| formula | symmetry | case | method | result |
|---|---|---|---|---|
| ordered Mg0.125Zn0.875Se | F-43m | La substitutional on Mg (La_Mg), alloy with ordered site occupancies | r2SCAN | distance from the La atom to its nearest neighbour, Se (charge +1) 2.79 Å; displacement of the La atom from the lattice site (charge +1) 0.78 Å |
| wurtzite CdSe | P63mc | La on Cd's site | DD-RSH-CAM | distance from the La atom to its nearest neighbour, Se (charge +1) 2.85 Å; displacement of the La atom from the lattice site (charge +1) 0.46 Å |
| 2H-MoSe2 | - | La substitutional on Mo (La_Mo) | DD-RSH-CAM | distance from the La atom to its nearest neighbour, Se (charge -3) 2.79 Å; displacement of the La atom from the lattice site (charge -3) 0.01 Å |
| As2Se3 | C2/m | La on As's site, on the 4i site with 3 Se neighbours at a mean 2.47 Å | HSE06 | distance from the La atom to its nearest neighbour, Se (charge 0) 3.01 Å; displacement of the La atom from the lattice site (charge 0) 1.00 Å |
| alpha-GeSe | Pnma | La substitutional on Ge (La_Ge) | HSE06 | distance from the La atom to its nearest neighbour, Se (charge +1) 2.96 Å; displacement of the La atom from the lattice site (charge +1) 0.63 Å |
| 2H-WSe2 | - | La substitutional on W (La_W) | DD-RSH-CAM | distance from the La atom to its nearest neighbour, Se (charge 0) 2.80 Å; displacement of the La atom from the lattice site (charge 0) 0.02 Å; distance from the La atom to its nearest neighbour, Se (charge -1) 2.80 Å; displacement of the La atom from the lattice site (charge -1) 0.01 Å; distance from the La atom to its nearest neighbour, Se (charge -2) 2.78 Å; displacement of the La atom from the lattice site (charge -2) 0.00 Å |